Simulation summary

## Ba2Ag5BiSe3S3 [Cm]
PET-MAD-S 1.6+D3(BJ) (machine-learned potential) results
volume: 24 Å³/atom

## Li2TeIBr5 [Cm]
rVV10 results
volume: 29 Å³/atom

## low cristobalite (silicon(IV) oxide), ε_biax = +2% in the (100) plane
non-SCC DFTB (tight binding) results
energy relative to the unstrained cell: 1.609 meV/atom
mean in-plane stress, positive in tension: 0.957 GPa

## La2ZnGa [P4/mmm]
PBEsol+SOC results
density of states within about 0.2 eV of the Fermi level: 1.066 states/eV per atom
mean Fermi velocity: 2.788 10⁵ m/s

## ordered Ti2In0.5Al0.5 [P-6m2]
DFT-HSE06 results
calculated band gap: 0.0 eV

## Ca3Ga2Sb4 [C2/c]
DFT-r2SCAN results
density: 4.625 g/cm³
mean distance to the nearest neighbour: 2.817 Å
lattice constant a: 13.85 Å
lattice constant b: 10.92 Å
lattice constant c: 7.098 Å
β of the conventional cell: 92.66 °

## Cs2RbKF4 [P2/m]
DFT-PBEsol results
bulk modulus: 27 GPa

## SrMg4Sc [F-43m]
DFT-HSE06 results
remark: without LO-TO splitting
top optical phonon: 318 cm-1